Calculated properties

A (0001)-oriented slab of FeCo2 (about 12 Å thick ({111} on the underlying cubic axes)) was studied in PW91, where its WF equals 4.87 eV.